r²SCAN+U run on Li5Mn3(PO4)4 (space group Pm) finished: magnetization M = 0.50 μB/atom
r2SCAN meta-GGA run on orthorhombic Al3Rh2FeZr2Hf (space group Amm2, No. 38) finished: magnetization M = 0.00 μB/atom
r2SCAN meta-GGA run on orthorhombic RhCr (space group Cmmm, No. 65) finished: magnetization M = 0.00 μB/atom
r2SCAN meta-GGA run on HfCr3Pt12 (space group P4/mmm) finished: magnetization M = 0.57 μB/atom